formula  symmetry  system  functional  remark  result
tetragonal CuAl2  #140  Ni_{Cu} defect  optB86b-vdW on r2SCAN geometries  not checked against measurements  solution energy (against bulk Ni and bulk Cu) -0.91 eV
interstitial O near the interface of amorphous Al2O3 on amorphous InGa3Zn2O8  -  1.6 Å into the amorphous InGa3Zn2O8 from interface 2, bonded to 1 O at charge +2, bonded to 2 Ga + 1 Zn at charge -2  HSE06 hybrid DFT  one site in one model  net spin moment (charge state 0) 0.00 μB; length of the O atom's shortest bond, to O (charge state 0) 1.457 Å; intrinsic atomic orbital (IAO) charge of the O atom (charge state 0) -0.63 e
gas-phase dissociative ionization e⁻ + WMe → W⁺ + CH3 + 2 e⁻  -  -  PBE0-D3(BJ)//ωB97X-D3(BJ)  not checked against measurements  thermochemical threshold energy at 0 K 10.46 eV
solid Co(tBu-dad)2  -  P212121 molecular crystal, primitive cell of 4 formula units  rev-vdW-DF2  -  mean Co-N bond length 1.887 Å; shortest intermolecular H-H contact 2.22 Å; shortest intermolecular C-H contact 2.81 Å; shortest intermolecular C-C contact 3.74 Å
bare AlN(10-10) surface  -  surface Al atom (bonded to 4 N, and to Mg of the adsorbate; 0.9 Å below the adsorbate-free surface's top heavy atom) beside intact adsorbed MgCp2, 1.08 nm⁻² coverage  r2SCAN ΔSCF on r2SCAN+rVV10 geometries  its lab check passed, but had no case like this; partly dissociated, with a bond stretched by over 18%; its calibration, in a metal, may not carry over  core-level Al 2p3/2 binding energy (from the vacuum level of the adsorbate-free surface, calibrated to one measured line) 77.44 eV
β-Si3N4  -  Sn_{Si} defect, most stable geometry for each charge state  HSE06 hybrid DFT  not checked against measurements  transition level above the valence band top at a hydrostatic volume change of -1.5% (0/-2) 4.238 eV; transition level above the valence band top at a hydrostatic volume change of +1.5% (0/-2) 4.272 eV; transition level above the valence band top at -2% biaxial strain in the (001) plane (0/-2) 4.299 eV; transition level above the valence band top at +2% biaxial strain in the (001) plane (0/-2) 4.158 eV; transition level above the valence band top at -1% strain under uniaxial stress along [100] in the most favourable orientation (0/-2) 4.215 eV; transition level above the valence band top at +1% strain under uniaxial stress along [100] in the most favourable orientation (0/-2) 4.192 eV
gas-phase dissociation SnH(OMe)3⁺ → SnH(OMe)2⁺ + OCH3  -  -  ωB97M-V//ωB97X-D3(BJ)  not checked against measurements  dissociation energy at 0 K 1.40 eV
single Cu adatom on bare α-quartz SiO2(0001), closed by siloxane bridges  -  -  r2SCAN+rVV10  this method missed its lab check on metal adatoms  adsorption energy from the free atom (negative if bound) -0.259 eV
interstitial Cl in amorphous In-Ga-O with an In/Ga atomic ratio of 1/5  -  EF = E_CBM, with respect to ½Cl2, site geometry at charge -1: chloride ion, d(Cl–Ga) = 2.38 Å, d(Cl–In) = 2.70 Å  r2SCAN meta-GGA  a learned potential made the glass; not checked against measurements; one site in one model  formation energy (charge -1) -0.59 eV
isolated system of one neutral argon atom and one neutral bromine atom  -  lowest state identified, atoms colliding head-on, vs. initial relative kinetic energy  scalar-relativistic r2SCAN  not checked against measurements  distance of closest approach (at 1 eV) 2.299 Å; distance of closest approach (at 3 eV) 2.021 Å; distance of closest approach (at 10 eV) 1.683 Å; distance of closest approach (at 30 eV) 1.361 Å; distance of closest approach (at 100 eV) 1.054 Å; distance of closest approach (at 300 eV) 0.779 Å
a-In-Zn-O (cation ratio In:Zn = 1:3)  -  O atom (bonded to 2 In and 2 Zn at 1.94 to 2.21 Å), defect-free quenched configuration #4  LAK on r2SCAN geometries  such values missed their lab check; a learned potential made the glass  quadrupole coupling C_Q of ¹⁷O -0.87 MHz
cobalt-doped ZrO2, antipolar orthorhombic phase (Pbca), 6.25% of cation sites doped, 3.12% of oxygen sites vacant as compensation  -  fully relaxed Zr30Co2O62 supercell, one special quasi-random structure  r2SCAN+rVV10  -  mean Bader charge of Co 1.36 e; mean Bader charge of Zr 2.68 e; mean Bader charge of O -1.34 e